C at the (11-23)[1-100] symmetric tilt grain boundary in hcp Ru, 1.21 solute atoms per nm² by RPBE (remark: the same calculation in r2SCAN missed its lab check) => min. E_seg, E(most stable segregation site) − E(most stable site in bulk Ru) -1.07 eV